| Formula | Symmetry | Theory | Remark | Formation energy [eV atom⁻¹] |
|---|---|---|---|---|
| Cu$_2$Rh$_3$IrSc$_6$ | Cm | r2SCAN meta-GGA | - | -0.8 |
| BiAu$_3$Ca$_2$ | P6/mmm | PET-OMAD-S (machine-learned potential) | - | -0.6 |
| InTi$_3$O | Cmcm | SevenNet-0 (machine-learned potential) | - | -1.2 |
| NiFe$_2$Mn | P3m1 | r²SCAN+rVV10 | - | 0.1 |
| YRhAl5 | P4/mmm | PET-OMat-S (machine-learned potential) | - | -0.6 |
| PdNi$_2$V$_4$ | Cmmm | DFT-LDA | doubtful: it includes the strain energy of another functional's geometry | -0.1 |
| SnNa$_2$I$_3$Cl | Amm2 | DFT (PBEsol) | - | -1.2 |
| Ru$_2$ScGe$_2$ | I4/mmm | vdW-DF-cx | - | -0.5 |
| Yb2Pd3Ir | R-3m | SevenNet-l3i5 (machine-learned potential) | - | -0.7 |
| MoCu$_2$Cl$_6$ | R$\bar{3}$ | PET-OMat-S (machine-learned potential) | doubtful: it includes the strain energy of another functional's geometry | -0.8 |
| Pb2CN2BrCl | Cm | AM05 | doubtful: it includes the strain energy of another functional's geometry | -0.4 |
| NiFeHf$_6$ | I4/mmm | PET-OMat-S (machine-learned potential) | - | -0.2 |
| NiCo$_2$RhRu | Cm | WC | doubtful: it includes the strain energy of another functional's geometry | 0.1 |
| ordered In$_{0.5}$Ga$_{0.5}$O | R$\bar{3}$m | DFT (PBEsol) | - | -1.5 |
| HfNiAs$_2$ | P4/nmm | HSE06 hybrid DFT | doubtful: it includes the strain energy of another functional's geometry | -0.8 |
| Y$_2$NBi | P4/nmm | mBEEF | doubtful: it includes the strain energy of another functional's geometry | -1.5 |
| ScNiGa2 | Cmcm | vdW-DF2 | doubtful: it includes the strain energy of another functional's geometry | -0.4 |
| KCs$_3$Te$_2$Cl$_8$I$_4$ | P$\bar{4}$m2 | SevenNet-l3i5 (machine-learned potential) | - | -1.2 |
| RuCs$_2$F$_2$IBr$_3$ | Fmm2 | r2SCAN meta-GGA | - | -1.7 |
| Cs5AuBr4 | I4/mmm | r2SCAN meta-GGA | - | -1.8 |
| Ti5Al11 | Pmm2 | HSE06 hybrid DFT | doubtful: it includes the strain energy of another functional's geometry | -0.2 |
| TiSn$_2$O$_4$ | P4$_2$/mbc | r²SCAN+rVV10 | - | -2.3 |
| Ta5Nb5C2N3 | P3m1 | SG4 | - | -0.8 |
| GaAlSrS$_4$ | I222 | HSE06 hybrid DFT | - | -1.4 |